{"formula": "ZnEt2 adsorbed on fluorinated β-Ga2O3(010), with 2.9 terminal F and 8.7 bridging F per nm²", "case": "coverage 0.73 per nm², reacted: split into ZnC2H5 (on F) and C2H5 (on Ga), 1 Zn-C bond opened", "xc": "r²SCAN+rVV10", "remark": "not checked against measurements; the surface is metastable, as it has a lower form; other products may be lower", "adsorption energy of the reacted state relative to the gas-phase molecule (negative if exothermic) [eV]": -2.75}
{"formula": "acetone adsorbed on Si(100)-(2×1), with one Cl on each dimer atom", "case": "coverage 0.85 per nm², reacted: its O on 1 Si, 1 of its C on 1 Si, inserted into a surface bond, and in the surface 1 Si-Si bond opened", "xc": "HSE06-D3//r²SCAN+rVV10", "remark": "not checked against measurements; other products may be lower", "adsorption energy of the reacted state relative to the gas-phase molecule (negative if exothermic) [eV]": -0.60}
{"formula": "ClF3/hydroxylated m-HfO2(-111), OH density 2.3 nm⁻² terminal and 2.3 nm⁻² bridging", "case": "coverage 0.76 per nm², reacted: split into F2Cl (on Hf) and F (on Hf), 1 Cl-F bond opened", "xc": "r²SCAN+rVV10", "remark": "not checked against measurements; other products may be lower", "adsorption energy of the reacted state relative to the gas-phase molecule (negative if exothermic) [eV]": -3.25}
{"formula": "Si2H6 adsorbed on the hydroxylated anatase TiO2 (001) surface (4.7 terminal OH nm⁻²)", "case": "coverage 0.78 per nm², reacted: split into SiH4 (unbound) and SiH2 (on O), 1 Si-Si and 1 Si-H bonds opened and 1 Si-H bond formed", "xc": "rev-vdW-DF2//r²SCAN+rVV10", "remark": "not checked against measurements; electrons probably enter the slab's conduction band, so it's sensitive to the cell and method; the real surface's reconstruction is left out; other products may be lower", "adsorption energy of the reacted state relative to the gas-phase molecule (negative if exothermic) [eV]": -1.82}
{"formula": "AlEt3 adsorbed on bare Co(0001)", "case": "coverage 1.19 per nm², reacted: split into AlC4H10 (on Co) and C2H5 (on Co), 1 Al-C bond opened", "xc": "vdW-DF2", "remark": "the same calculation in r2SCAN+rVV10 missed its lab check; counts from the monomer, though the vapour can be largely dimers; other products may be lower", "adsorption energy of the reacted state relative to the gas-phase molecule (negative if exothermic) [eV]": -0.76}
{"formula": "HF/Mo(110), clean surface", "case": "coverage 0.89 per nm², reacted: split into F (on Mo) and H (on Mo), 1 F-H bond opened", "xc": "r²SCAN+rVV10", "remark": "this method missed its lab check; other products may be lower", "adsorption energy of the reacted state relative to the gas-phase molecule (negative if exothermic) [eV]": -2.27}
{"formula": "adsorbed HCl on clean MgO(100)", "case": "coverage 0.71 per nm², reacted: split into Cl (on Mg) and H (on O), 1 Cl-H bond opened", "xc": "RPBE-D3//r²SCAN+rVV10", "remark": "not checked against measurements", "adsorption energy of the reacted state relative to the gas-phase molecule (negative if exothermic) [eV]": -1.30}
{"formula": "HF bound to hydroxylated bixbyite-phase In2O3(111), areal density of bridging OH 3.4/nm²", "case": "coverage 0.56 per nm², reacted: split into F (on In) and H (on O), 1 F-H bond opened", "xc": "rev-vdW-DF2//r²SCAN+rVV10", "remark": "not checked against measurements; other products may be lower", "adsorption energy of the reacted state relative to the gas-phase molecule (negative if exothermic) [eV]": -1.29}
{"formula": "NF3 on a clean germanium (100) surface, p(2×2) reconstruction with asymmetric (buckled) dimers", "case": "coverage 0.78 per nm², reacted: split into NF2 (on Ge) and F (on Ge), 1 F-N bond opened", "xc": "rev-vdW-DF2//r²SCAN+rVV10", "remark": "the same calculation in r2SCAN+rVV10 missed its lab check; other products may be lower", "adsorption energy of the reacted state relative to the gas-phase molecule (negative if exothermic) [eV]": -3.16}
{"formula": "H2S adsorbed on bare wurtzite-phase ZnO(10-10)", "case": "coverage 0.75 per nm², reacted: split into SH (on Zn) and H (on O), 1 S-H bond opened", "xc": "HSE06-D3//r²SCAN+rVV10", "remark": "not checked against measurements", "adsorption energy of the reacted state relative to the gas-phase molecule (negative if exothermic) [eV]": -2.02}
{"formula": "atomic H adsorbed on α-cristobalite SiO2(101) with 4.9 Si-CH3 per nm²", "case": "coverage 0.61 per nm², reacted: CH4 (with CH3 from the surface, unbound)", "xc": "ωB97M-V//r²SCAN+rVV10", "remark": "not checked against measurements; other products may be lower", "adsorption energy of the reacted state relative to the gas-phase molecule (negative if exothermic) [eV]": -0.48}
{"formula": "CH2 on the TiN(111) surface passivated by a complete layer of NH where the next N layer would be", "case": "coverage 1.08 per nm², reacted: CH3 (with H from the surface, on N)", "xc": "r²SCAN+rVV10", "remark": "not checked against measurements; an idealized termination; other products may be lower", "adsorption energy of the reacted state relative to the gas-phase molecule (negative if exothermic) [eV]": -4.19}